reaction Mo((CH3)3CN)2(N(CH3)2)2(g) + 8 H2O(g) → Mo(s) + 2 CH3C(CH2)CH3(g) + 4 CO2(g) + 15 H2(g) + 2 N2(g) by ωB97M-V with measured sublimation enthalpies (remark: this method missed its lab check) -> ΔrH(298 K) 4.20 eV